First-principles data

[HSE06] Al4Ga3P2As5 in R3m, neutral Al_Ga center (site 1 of 3), 56-atom supercell: theoretical widest gap near the Fermi level = 1.727 eV, theoretical gap between filled and empty levels = 1.727 eV
[r2SCAN] NiO in R-3m: largest spin moment on one atom = 1.592 μB [expt.: ordered moment 2 μB (rhombohedral, for Ni, neutron diffraction)]
[PBEsol] Al2PtRhFe2Ti2 in P-4m2, Si_Al center, 1/8 substitution: lattice constant a = 4.184 Å, lattice constant c = 5.986 Å, mean distance from the doped site to its 8 nearest neighbours = 2.539 Å, change in volume per atom = -0.265 %
[PBEsol] In5PAs2Sb2 in I-4m2, (100) surface, 8.8 Å film: ionization potential = 4.6 eV
[rMS-RPBEl] Mn3Sb, (111) film, about 9 Å thick, with Fe for the outermost Mn: work function = 4.2 eV
[LDA] NiSe2 in P-3m1: density of states within about 0.2 eV of the Fermi level = 0.464 states/eV per atom, mean Fermi velocity = 5.563 10⁵ m/s
[PBEsol] MnCo5 in P4/mmm (remark: doubtful): magnetic moment = 0.9 μB/atom
[optB88-vdW] GaNi4Ta in C2/m, (100) surface, film thickness 4.2 Å: work function = 4.4 eV
[r2SCAN] Sn4Rh3 in C2/m: lattice constant a = 12.88 Å, lattice constant b = 4.083 Å, lattice constant c = 5.381 Å, density = 9.306 g/cm³, mean distance to the nearest neighbour = 2.663 Å, β of the conventional cell = 98.81 °
[PBEsol+D3] ordered Mg0.2Cd0.8Se, (010) surface slab, ~9 Å thick ({110} of the parent cubic lattice): ionization potential = 5.9 eV
[PBEsol+DMFT] CuLi5O4, (100) surface slab, ~10 Å thick, indexed on the ordered crystal's axes, outermost Li replaced by K: largest lasting moment of a d shell in the paramagnet = 0.020 μB, largest instantaneous moment of a d shell = 0.804 μB
[r2SCAN] TaHfN2 in P-3m1: lattice constant a = 2.999 Å, lattice constant c = 5.828 Å, density = 14.17 g/cm³, mean distance to the nearest neighbour = 2.246 Å, shortest distance between two atoms = 2.229 Å
[DD-r2SCANH] AgMgCl3 in P-31m, Cu_Mg center, 1/6 substitution (remark: doubtful): theoretical widest gap near the Fermi level = 4.073 eV
[PBEsol] Al5NiRh6 in Cmmm, (010) surface, film thickness 18.8 Å: mean distance to the nearest neighbour = 2.529 Å, distance between the film's outermost nuclei = 16.98 Å, shortest distance between two atoms = 2.484 Å
[HSE06] Ti2HfC2N in I4mm, neutral H_i center, 30-atom supercell: density of states within about 0.4 eV of the Fermi level = 0.200 states/eV per atom
[PBEsol] Ga4NP2As in Cm, S_P center (site 2 of 4), 1/12 substitution: substitution energy = 0.2 eV
[optB88-vdW] RhV3Hf2 in R-3m, neutral vanadium antisite on the rhodium site, 24 atoms per supercell, pure elements as reference (remark: doubtful: it includes the strain energy of another functional's geometry): formation energy = 1.7 eV
[PET-OMat-S (machine-learned potential)] rocksalt ScSe, Rh_Sc center, 1/16 substitution: substitution energy = 1.2 eV
[PBEsol] ZrMgSb, (100) surface slab, ~11 Å thick, indexed on the ordered crystal's axes, outermost Mg replaced by Cd: mean distance to the nearest neighbour = 2.929 Å, height between the outermost atoms = 8.946 Å, distance from a replaced site to the nearest atom of the rest of the film = 3.039 Å
[HSE06] Ca4GeSe5 in I4: theoretical widest gap near the Fermi level = 2.898 eV, theoretical gap between filled and empty levels = 2.898 eV
[vdW-DF3-opt1] BiSr2I in R-3m, (11-20) surface, film thickness 9.7 Å (remark: doubtful: it includes the strain energy of another functional's geometry): surface energy = 0.6 J/m2
[PBEsol] SnTi4PN2 in P-6m2, (11-20) surface, film thickness 6.2 Å: density of states within about 0.2 eV of the Fermi level = 0.555 states/eV per atom
[HSE06] ordered Cs0.4Na0.6Br in C2/m: density = 3.401 g/cm³, mean distance to the nearest neighbour = 3.067 Å, lattice constant a = 16.13 Å, lattice constant b = 4.691 Å, lattice constant c = 11.53 Å, β of the conventional cell = 124.7 °
[vdW-DF3-opt2] BiSnAg in F-43m: formation energy = 0.1 eV/atom